First-principles data

According to RPBE ΔSCF on r2SCAN+rVV10 geometries, a C atom (bonded to H, 2 C and Zr, and to W of the surface; one of 2 alike) of intact adsorbed ZrCp(NMe2)3 on W(110) (clean surface) (at a coverage of 0.88/nm²) (remark: its lab check passed, but had no case like this; partly dissociated, with a bond stretched by over 18%) has an E<sub>B</sub>(C 1s) (E<sub>F</sub> = 0, calibrated to one experimental line) of 284.20 eV.